DFT results

α-cristobalite SiO2(101) with 4.9 single silanols per nm², reaction O-As(NMe2)2* + H2O → O-As(NMe2)(OH)* + HNMe2 (co-reactant's ligand exchange; following O-H* + As(NMe2)3 → O-As(NMe2)2* + HNMe2; the grafted As is bonded to one O of the surface), 1.63 nm² cell
functional: transition-state theory on rev-vdW-DF2//r²SCAN+rVV10
remark: r2SCAN+rVV10 missed its lab check on barriers
log_10 r for barrier crossing from the gas phase (r in s⁻¹ per unoccupied site, p = 1 Torr, T = 100 °C): -2.2
log_10 r for barrier crossing from the gas phase (r in s⁻¹ per unoccupied site, p = 1 Torr, T = 200 °C): -1.3
log_10 r for barrier crossing from the gas phase (r in s⁻¹ per unoccupied site, p = 1 Torr, T = 300 °C): -0.7
log_10 r for barrier crossing from the gas phase (r in s⁻¹ per unoccupied site, p = 1 Torr, T = 400 °C): -0.3
common logarithm of the rate coefficient in s⁻¹ for reaction from the adsorbed state at T = 100 °C: -0.7
common logarithm of the rate coefficient in s⁻¹ for reaction from the adsorbed state at T = 200 °C: 2.1